compound, space group, system, method, result
AsSiTa, "P4/nmm, no. 129", -, HSE06 + spin-orbit coupling, "ratio of a-axis electrical conductivity to relaxation time at 300 K without doping 110 ×10¹⁸ per Ω m s; ratio of a-axis electrical conductivity to relaxation time at 600 K without doping 120 ×10¹⁸ per Ω m s; ratio of a-axis electrical conductivity to relaxation time at 900 K without doping 130 ×10¹⁸ per Ω m s; conductivity-to-relaxation-time ratio (undoped, c direction, 300 K) 130 ×10¹⁸ per Ω m s; conductivity-to-relaxation-time ratio (undoped, c direction, 600 K) 120 ×10¹⁸ per Ω m s; conductivity-to-relaxation-time ratio (undoped, c direction, 900 K) 120 ×10¹⁸ per Ω m s"
MoTe2O7, P21/c, -, r²SCAN, "u_rms(Mo) along a at 298 K 0.113 Å; rms displacement of Mo along the b axis at 298 K 0.091 Å; u_rms,∥c(Mo, 298 K) 0.087 Å; u_rms(Te) along a at 298 K 0.094 Å; rms displacement of Te along the b axis at 298 K 0.095 Å; u_rms,∥c(Te, 298 K) 0.090 Å"
O₂Pd, "P6₃mc, no. 186", at a temperature of 300 K, r²SCAN+rVV10, phononic part of the thermal conductivity 200 W/(m·K); monoisotopic lattice thermal conductivity 250 W/(m·K); κph with boundary scattering for 100 nm grains 69 W/(m·K); lattice contribution to the thermal diffusivity 77 mm²/s; ρc_v 2.59 MJ/(m³ K); heat-capacity-weighted anharmonic linewidth-to-frequency ratio in percent 0.19
AgInW2O8, P2/c, at 300 K, r²SCAN, median speed of heat-carrying phonons along the lowest-κ direction 1.1 km s⁻¹; τ_median of heat carriers along the axis of smallest κ 4.8 ps
Ba₃O₉Pt₂Zr, "P6₃/mmc, no. 194", -, r²SCAN, Frohlich coupling strength for holes 4.36; stabilisation energy of the hole polaron 211 meV; effective mass of the hole polaron 8.5 m_0; mean polar LO phonon energy 45 meV
Ca₃Lu₄O₉, "R3, no. 146", at a temperature of 600 K, r²SCAN, heat-carrier mean free path (median) 22 nm; median group velocity vg of the heat carriers 2.8 km s⁻¹; median lifetime of heat-carrying phonons 5.4 ps
Hg-1223 (Ba₂Ca₂Cu₃HgO₈), -, -, r²SCAN, first moment of the normalized barium partial phonon density of states 108 cm-1; first moment of the normalized calcium partial phonon density of states 213 cm-1; first moment of the normalized copper partial phonon density of states 223 cm-1; first moment of the normalized mercury partial phonon density of states 84 cm-1; first moment of the normalized oxygen partial phonon density of states 354 cm-1
ordered LaGa₀.₅Al₀.₅O₃, "C2/m, no. 12", electron transport, HSE06 + spin-orbit coupling, Seebeck coefficient at 900 K and a carrier concentration of 1e+18 cm⁻³ -564 uV/K; Seebeck coefficient at 900 K and a carrier concentration of 1e+19 cm⁻³ -366 uV/K; Seebeck coefficient at 900 K and a carrier concentration of 1e+20 cm⁻³ -181 uV/K